Simulation summary

Q: What does r2SCAN meta-GGA give for the coincidence interface of C54 TiSi2(001) with Ti-terminated TiN(111) (coincidence cell of 7:19 surface cells, in-plane misorientation 4.2°, TiN slab strained by -3.1% and -3.6%, a axis shortest and c axis longest) (remark: an idealized interface; the partner is strained, as a thick film wouldn't be; the interface was relaxed in a higher electronic state)?
A: The minimum interfacial Si-N distance is 3.43 angstrom, the minimum interfacial Si-Ti distance is 2.47 angstrom, the minimum interfacial Ti-N distance is 3.65 angstrom and the shortest Ti-Ti distance across the interface is 2.58 Å.

Q: What does r2SCAN meta-GGA give for the coincidence interface of tetragonal WSi2(110) with N-terminated TiN(111) (matched at 4:9 surface cells, rotated by 0.2°, TiN strained by 1.2% and 0.4%) (remark: an idealized interface; a lower structure may exist)?
A: The minimum interfacial Si-N distance is 1.70 angstrom, the minimum interfacial Si-Ti distance is 2.63 angstrom, the minimum interfacial W-N distance is 2.03 angstrom and the minimum interfacial W-Ti distance is 2.76 angstrom.